Simulation summary

* m-hafnium dioxide, La–vacancy defect pair (La_Hf–Va_O), charge +2, spin 1/2, on the O site with 3 Hf at a mean 2.08 Å, about C1 symmetry, nucleus: Hf with 7 O at 2.04 to 2.21 Å, 2.19 Å from the atom with the most spin: HSE local spin population from Voronoi analysis -0.010 electrons, p contribution to the site's PAW-sphere spin magnetisation -0.001 electrons, atomic d spin population ρd (PAW sphere) -0.010 electrons
* 4H-carborundum, Si–vacancy defect pair (Si_C–Va_C), 4H polytype, charge +1, spin 1/2, on the quasi-cubic site of C and the quasi-cubic site of C, about C1 symmetry, nucleus: Si with 2 C at 1.89 Å and 2 Si at 2.20 to 2.56 Å, 3.2 Å from the atom with the most spin: r2SCAN on HSE06 geometries local spin population from Voronoi analysis 0.108 electrons
* diamond cubic elemental silicon, Hf interstitial (Hfᵢ), charge +2, spin 1, about C3v symmetry, nucleus: Si with 4 Si at 2.35 to 2.36 Å, 5.96 Å from the atom with the most spin, mean of 3 alike: r2SCAN on HSE06 geometries (remark: the ground state is unsure) local spin population from Voronoi analysis 0.007 electrons
* low quartz (silicon dioxide), Al–H defect pair (Al_Si–Hᵢ), charge -1, spin 1/2, about C1 symmetry, nucleus: Si with 4 O at 1.57 to 1.63 Å, 3.52 Å from the atom with the most spin: PBEsol on HSE06 geometries (remark: this charge is never the stable one) local spin population from Voronoi analysis 0.004 electrons
* monoclinic gallia, Cu substitutional on Ga (Cu_Ga), charge -1, spin 1/2, on the Ga site with 6 O at a mean 2.00 Å, about C1 symmetry, nucleus: Cu with 6 O at 1.95 to 2.25 Å, part of the defect and with the most spin: PBEsol on HSE06 geometries local spin population from Voronoi analysis 0.644 electrons
* beta-trisilicon tetranitride [P6₃/m], Si–vacancy defect pair (Si_N–Va_N), charge -1, spin 1/2, on the N site with 3 Si at a mean 1.74 Å and the N site with 3 Si at a mean 1.74 Å, about C1 symmetry, nucleus: Si with 2 N at 1.77 Å and 2 Si at 2.17 to 2.48 Å, 3.1 Å from the atom with the most spin: DD-PBE0 on HSE06 geometries (remark: this charge is never the stable one) local spin population from Voronoi analysis 0.072 electrons
* zinc-blende SiGe [F-43m], C on Si's site next to interstitial H, an ordered alloy, charge 0, spin 1/2, about C3v symmetry, nucleus: Ge with 4 Si at 2.39 to 2.40 Å, 7.54 Å from the atom with the most spin, mean of 3 alike: PBEsol on HSE06 geometries local spin population from Voronoi analysis 0.008 electrons